Computed values

InGaSe2 [P4/mmm], (110) surface, 5.7 Å film by DFT-PBEsol -> average nearest-neighbor distance 2.707 Å, slab thickness between the outermost nuclei 3.124 Å, separation of the closest pair of atoms 2.625 Å
zirconium dioxide (ZrO<sub>2</sub>) [C2/m], (100) surface plane, 19.0 Å film by DFT (r2SCAN) -> average nearest-neighbor distance 2.005 Å, slab thickness between the outermost nuclei 17.26 Å, separation of the closest pair of atoms 1.908 Å
BRe<sub>2</sub>(101) surface [I4/mcm], 3.5 Å film by DFT (LDA) -> average nearest-neighbor distance 2.248 Å, slab thickness between the outermost nuclei 2.000 Å, separation of the closest pair of atoms 2.219 Å
CoPd(11-20) surface [R-3m], 7.9 Å film by DFT-PBEsol -> average nearest-neighbor distance 2.474 Å, slab thickness between the outermost nuclei 6.714 Å, separation of the closest pair of atoms 2.357 Å
antifluorite magnesium stannide(111) surface [Fm-3m], 3.9 Å film by DFT-PBE -> average nearest-neighbor distance 2.885 Å, slab thickness between the outermost nuclei 1.565 Å, separation of the closest pair of atoms 2.885 Å
magnesium metasilicate (MgSiO<sub>3</sub>) [R3c], (11-20) surface plane, 7.3 Å film by DFT (r2SCAN) -> average nearest-neighbor distance 1.722 Å, slab thickness between the outermost nuclei 7.101 Å, separation of the closest pair of atoms 1.600 Å
In2AlAs2Sb [Imm2], (010) surface, 4.3 Å film by DFT (r2SCAN) -> average nearest-neighbor distance 2.556 Å, slab thickness between the outermost nuclei 4.439 Å, separation of the closest pair of atoms 2.488 Å
GePd<sub>2</sub>Si(100) surface [Pmn2<sub>1</sub>], 6.9 Å film by DFT-PBEsol -> average nearest-neighbor distance 2.409 Å, slab thickness between the outermost nuclei 5.203 Å, separation of the closest pair of atoms 2.348 Å